Calculated properties

[PBEsol ΔSCF on r2SCAN+rVV10 geometries] clean (0001) surface of cobalt, surface Co atom (bonded to 9 Co, and to C and Co of the adsorbate; level with the adsorbate-free surface's top heavy atom; one of 3 alike) beside the adsorbed product of the step CCTBA → CO* + C11H10Co2O5* (CCTBA dissociates at its Co-C bond), coverage 1.19 per nm² (remark: its lab check passed, but had no case like this; its calibration, in a metal, may not carry over; the product may have lower forms; about the mean of a spin-split line): Co 2p3/2 binding energy (referenced to the Fermi level, calibrated to one measured line) = 778.32 eV
[r2SCAN ΔSCF on r2SCAN+rVV10 geometries] clean (0001) surface of ruthenium, Co atom (bonded to 3 C and N, and to 2 Ru of the surface) of intact adsorbed Co(CO)3(NO), coverage 0.99 per nm² (remark: its lab check passed, but had no case like this; partly dissociated, with a bond stretched by over 18%; its calibration, in a metal, may not carry over; less sure for a transition metal in a compound): Co 2p3/2 binding energy (referenced to the Fermi level, calibrated to one measured line) = 779.16 eV